Calculated properties

Crystal & Symmetry & Case & Method & Remark & Result & lab value \\
\hline
Ba2ZrSnO6 & Fm-3m & at 6 GPa & DFT-PBEsol & - & mean atomic volume 13.8 Å^3/atom & - \\
MgZn3O4 & P3m1 & -2% uniaxial strain along [0001] & DFT-PBE & without LO-TO splitting & maximum zone-center phonon frequency (no LO-TO splitting) 571 cm^-1 & - \\
WZrO$_{5}$ & I4mm, #107 & - & DFT-PBE & - & mean atomic volume 19.8 Å^3/atom & - \\
WGeSi & Pm, #6 & (001)-plane biaxial strain: +2% & PET-OMAD-S (machine-learned potential) & - & mean atomic volume 14.6 Å^3/atom & - \\
α-Fe$_{2}$O$_{3}$ & - & - & DFT-r2SCAN & doubtful: the run may have ended in a false, metastable or unconverged electronic or spin state & CBM effective mass 3.17 m₀ & - \\
GeSc$_{2}$Se$_{2}$Te$_{2}$ & C2, #5 & C2 atomic arrangement & DFT-PBEsol & - & ρ$_{calc}$ 5.353 g cm⁻³; average nearest-neighbor distance ⟨d$_{NN}$⟩ 2.666 Å; a-axis lattice constant 7.904 Å; cell length b 11.20 Å; c lattice constant 8.073 Å; conventional unit-cell parameter β 91.42 degrees & - \\
MgPbSSe & P3m1, #156 & under 2 GPa & DFT-PBE & - & computed E$_{g}$^dir 1.170 eV & - \\
rhombohedral FeBiO$_{3}$ & - & (0001)-plane biaxial strain: +1.2% & DFT-PBEsol & - & out-of-plane strain ε$_{⊥}$ for the (0001) orientation -0.999 % & - \\
AlS & - & sheet, on the lattice of GaS & DFT-PBEsol & - & computed E$_{gap}$ 2.05 eV & - \\
double perovskite InAgCs$_{2}$F$_{6}$ & Fm-3m, #225 & [001] axis strained uniaxially by +3% & MACE-MPA-0 (machine-learned potential) & - & mean atomic volume 20.0 Å^3/atom & - \\
SnSi3Ge4 & Pmm2 & +2% biaxial strain in the (001) plane, other dimensions held & GFN1-xTB (tight binding) & - & computed E$_{g}$^dir 0.431 eV & - \\
AlGa$_{2}$N$_{3}$ & P3m1, #156 & +1.5% biaxial strain parallel to (0001), zero out-of-plane strain & PET-OMat-S+D3(BJ) (machine-learned potential) & - & energy relative to the unstrained structure 7.123 meV/atom; average in-plane stress (tensile positive) 6.603 GPa & - \\
zinc-blende InSb & F-43m & - & r2SCAN+rVV10 & doubtful: so small a gap may close between the k-points & computed E$_{gap}$ 0.09 eV & band gap = 0.18 eV (zincblende, 298 K) \\
Si$_{3}$C$_{2}$ & R3m, #160 & -4.5% biaxial strain parallel to (0001), zero out-of-plane strain & rev-vdW-DF2 & - & N(E) within ~0.2 eV of E$_{F}$ 0.107 states/eV per atom; energy relative to the unstrained structure 55.43 meV/atom; average in-plane stress (tensile positive) -18.91 GPa & - \\
GaInPAs & R3m, #160 & - & DFT-r2SCAN & - & mean atomic volume 24.2 Å^3/atom & - \\
NiFeMn$_{2}$ & P4/mmm, #123 & - & MACE-MPA-0 (machine-learned potential) & - & Voigt–Reuss–Hill shear modulus 63.93 GPa; Young's modulus E in the Hill approximation 164.9 GPa; C11 166.3 GPa; C12 98.70 GPa; C13 122.9 GPa; C33 156.5 GPa & - \\
ZnHgSSe & R3m, #160 & - & Stillinger-Weber (force field) & - & lowest ω$_{opt}$(Γ) (< 0 if imaginary) 68.92 cm^-1 & - \\
Cu$_{3}$Co$_{5}$ & Fmm2, #42 & - & MEAM (force field) & - & lowest ω$_{opt}$(Γ) (< 0 if imaginary) 135.5 cm^-1 & - \\
LaScSi2O7 & C2 & at 12 GPa & DFT-PBEsol & - & largest La–ligand distance in the first coordination shell 2.496 Å; ΔV/V$_{0}$ -9.001 % & - \\
PdPtTi$_{2}$Si$_{4}$ & Pm, #6 & under 7.5 GPa & DFT-r2SCAN & - & computed E$_{gap}$ 0.00 eV & - \\
ordered Sn$_{0.5}$Ge$_{0.5}$TiO$_4$ & #47 & - & DFT-PBEsol & - & a-axis lattice constant 2.983 Å; cell length b 6.526 Å; c lattice constant 6.536 Å; ρ$_{calc}$ 5.418 g cm⁻³; average nearest-neighbor distance ⟨d$_{NN}$⟩ 1.946 Å; minimum first-shell distance around Ge 1.911 Å & - \\
Ni$_{2}$FeMn & Imm2, #44 & +1.5% biaxial strain parallel to (001), zero out-of-plane strain & DFT-PBEsol & - & N(E) within ~0.4 eV of E$_{F}$ 1.382 states/eV per atom; maximum local spin moment 2.449 Bohr magnetons; energy relative to the unstrained structure 6.168 meV/atom; average in-plane stress (tensile positive) 5.832 GPa & - \\
elpasolite YNaRb$_{2}$F$_{6}$ & - & - & DFT-PBE & - & Voigt–Reuss–Hill shear modulus 18.78 GPa; Young's modulus E in the Hill approximation 47.54 GPa; C11 63.42 GPa; C12 19.06 GPa; C44 16.80 GPa & - \\
ordered Ge$_{0.25}$Si$_{0.75}$O$_{2}$ & Fmm2, #42 & - & DFT-PBEsol & - & mean atomic volume 18.5 Å^3/atom & - \\
SnCdAu$_{10}$ & C2, #5 & - & DFT-r2SCAN & doubtful: it includes the strain energy of another functional's geometry & enthalpy of formation -0.05 eV/atom & - \\
corundum V2O3 & R-3c & - & DFT-PBEsol & - & maximum local spin moment 1.013 Bohr magnetons & ordered moment = 1.2 μB (for V) \\
VPS$_{4}$ & - & 2D slab & DFT-PBEsol & - & average nearest-neighbor distance ⟨d$_{NN}$⟩ 2.110 Å; distance between the outermost atomic planes 3.754 Å; a-axis lattice constant 6.822 Å; cell length b 11.01 Å; average V-site bond length (6 nearest neighbors) 2.409 Å & - \\
1T-PdSe2 & P-3m1 & at 3 GPa & DFT-PBEsol & - & N(E) within ~0.2 eV of E$_{F}$ 0.409 states/eV per atom; average Fermi velocity 5.830 10⁵ m/s & - \\
NbP & I4$_{1}$md, #109 & (001)-plane biaxial strain: -2% & DFT-PBEsol & - & a-axis lattice constant 3.253 Å; c lattice constant 11.53 Å; ρ$_{calc}$ 6.747 g cm⁻³; average nearest-neighbor distance ⟨d$_{NN}$⟩ 2.497 Å; minimum first-shell distance around P 2.497 Å; largest P–ligand distance in the first coordination shell 2.508 Å & unstrained NbP (NbP type, room-temperature phase, I41md): a = 3.325, c = 11.38 Å; unstrained NbP (tetragonal, I41md): density = 6.5 g/cm³ (298 K) \\
ZnGaInO$_{4}$ & R3m, #160 & - & DFT-PBE & - & lowest ω$_{opt}$(Γ) (< 0 if imaginary) 85.73 cm^-1 & - \\
SiC & P3m1 & - & DFT-PBEsol & - & ΔE (vs. P63mc phase) 1.02 meV/atom & - \\
ordered Si$_{1.5}$Ge$_{0.5}$C & Cm, #8 & (001)-plane biaxial strain: +1.5% & DFT-r2SCAN & - & N(E) within ~0.4 eV of E$_{F}$ 0.092 states/eV per atom; energy relative to the unstrained structure 4.111 meV/atom; average in-plane stress (tensile positive) 3.371 GPa & - \\